## La3Ni7Cu2 [C2/m]
PBEsol results
remark: doubtful: it relaxed to a cell whose proportions differ from the given one's by over 8%
density of states within about 0.4 eV of the Fermi energy: 0.653 states/eV per atom
G_VRH: 40.10 GPa
VRH-averaged elastic modulus E: 108.9 GPa
C11: 187.5 GPa
C12: 108.9 GPa
C13: 88.28 GPa

## wakefieldite (yttrium vanadate), point defect Ta_V, doped with 25% tantalum
r2SCAN results
theoretical largest gap near EF: 3.548 eV
theoretical energy separation between the highest filled and lowest empty states: 3.548 eV
observed: undoped YVO4 (I41/amd): band gap 3.7 eV (phosphor host, Eu activated)

## YBi2ScO6 [P1]
PBEsol results
theoretical band gap: 2.6 eV

## TaSiC2 [P-4m2], neutral C vacancy (next to 2 Si and 2 Ta), 32-atom cell
PBEsol results
density of states within about 0.4 eV of the Fermi energy: 0.333 states/eV per atom

## CdHfTiO5 [Cmc21]
MACE-MPA-0 (machine-learned potential) results
formation energy per atom: -2.9 eV per atom

## Ti2VMo2, (0001) surface slab, ~14 Å thick, indexed on the ordered crystal's axes, outermost Ti replaced by Nb
r2SCAN results
vacuum work function: 3.5 eV

## InNiBi [F-43m], (110)-oriented surface, film thickness 4.5 Å
MACE-MPA-0 (machine-learned potential) results
surface energy γ: 0.5 J m⁻²

## TiMo [Pmmn]
LDA results
density of states within about 0.2 eV of the Fermi energy: 0.997 states/eV per atom

## CdSe [Fm-3m], Hg substituting for Cd, 1 in 16
PBEsol results
substitution energy: 0.7 eV

## CaIrSn, (100) surface slab, ~11 Å thick, indexed on the ordered crystal's axes, outermost Ca replaced by Sr
rMS-RPBEl results
theoretical band gap: 0.0 eV

## ZnPbF6 [R-3]
LDA results
remark: doubtful: it includes the strain energy of another functional's geometry
formation energy per atom: -2.2 eV per atom

## GdPtSi, (110) film, about 7 Å thick
HSEsol results
theoretical band gap: 0.0 eV

## RhGa3 [P42/mnm], (100)-oriented surface, film thickness 12.9 Å
HSE06 results
remark: doubtful: it includes the strain energy of another functional's geometry
surface energy γ: 1.5 J m⁻²

## Ti6Pt7Al16 [Fm-3m], Nb substituting for Ti, 1 in 6
rMS-RPBEl results
density of states within about 0.4 eV of the Fermi energy: 0.315 states/eV per atom

## cubic tricopper nitride, point defect Cr_Cu, doped with 2.08% chromium
r2SCAN results
remark: doubtful: differences from other cells or methods may come from unequal k-meshes, smearings or other settings
highest spin magnetic moment among all atomic sites: 3.349 Bohr magnetons

## Hf2PbC [P63/mmc]
r2SCAN results
theoretical band gap: 0.0 eV

## LaPt4Ga6 [P-6m2]
HSE06 results
theoretical band gap: 0.0 eV

## La2Os4GaCu3C2 [I4mm]
HSEsol+SOC results
density of states within about 0.4 eV of the Fermi energy: 0.382 states/eV per atom

## Ta4Mo [I4/m]
PBEsol results
C33: 315.1 GPa
C44: 67.98 GPa
VRH Poisson's ratio: 0.352
isotropic aggregate VP: 4.452 km/s
transverse elastic wave velocity in the polycrystal: 2.129 km/s
Debye temperature from elastic constants: 276.4 K

## InAl2Sb3 [Imm2], (010)-oriented surface, film thickness 20.0 Å
PBEsol results
electron affinity χ: 4.2 eV

## NbSi [P213], (001) surface, 5.0 Å film
r2SCAN results
avg. NN distance rNN: 2.604 angstrom
vertical distance between the film's topmost and bottommost nuclei: 3.002 angstrom
shortest interatomic contact: 2.594 angstrom

## Mn4GeS8 [F-43m], (001)-oriented surface, film thickness 4.6 Å
HSE06 results
valence band maximum below the vacuum level: 6.2 eV

## Sc2Au3In [P-3m1], (10-10)-oriented surface, film thickness 12.3 Å
r2SCAN results
vacuum work function: 4.0 eV

## LiMgFeO3 [C2], neutral point defect V_Fe, supercell of 36 atoms
PBEsol+DMFT results
largest long-lived d-shell local moment in the paramagnetic state: 4.648 Bohr magnetons
highest instantaneous on-site magnetic moment of the d electrons: 4.680 Bohr magnetons